Calculated properties

With HSE06 hybrid DFT, we obtain for the (100) facet of In₂PAs in Pmn2₁, no. 31 (10.6 Å film) a computed lowest direct band-gap energy E_dir of 1.530 eV. Calculations on the (112̄0) facet of ZnHg₃Se₂Te₂ in R3m, no. 160 (6.6 Å film) with r2SCAN meta-GGA yield a computed lowest direct band-gap energy E_dir of 1.189 eV. With SG4, we obtain for the (010) facet of Pb₇S₅Se₂ in P1̄, no. 2 (8.5 Å film) a computed lowest direct band-gap energy E_dir of 0.598 eV. With HSE06 hybrid DFT, we obtain for CoAuO₂ in R3̄m, no. 166 a computed lowest direct band-gap energy E_dir of 2.428 eV.